## PrZnSbO (space group P4/nmm, No. 129)
DFT (r2SCAN) results
mean energy of the longitudinal polar phonons: 32 meV

## AgPtPS2 (space group Cmc21)
DFT (r2SCAN) results
mean energy of the longitudinal polar phonons: 26 meV

## LaHo₃S₆ (space group P2₁/m, No. 11)
DFT (r2SCAN) results
mean energy of the longitudinal polar phonons: 37 meV

## PdSiSe₃ (space group C2/m, No. 12)
r2SCAN+rVV10 and r2SCAN results
mean energy of the longitudinal polar phonons: 42 meV